1. ordered Mg0.25Cd0.75Se in #215, V_{Se} center: DD-RSH-CAM charge-state transition level (2+/0) referenced to the VBM 1.74 eV, charge-state transition level (2+/0) under the CBM 0.89 eV
2. hexagonal ZrPt3, (10-11) surface, ZrPt termination above ZrPt3: DFT-r2SCAN work function 4.6 eV
3. LiCrP2O7 in #4, (100) surface, O termination above O: r²SCAN+U occupied surface-state energy referenced to the valence band top 0.38 eV, surface LUMO depth below the bulk conduction band minimum 0.93 eV, average surface stress (fxx + fyy)/2 (positive in tension) -0.3 N/m
4. AmSb (americium antimonide) in #225, (100) surface, AmSb termination above AmSb: r²SCAN+rVV10 work function 4.2 eV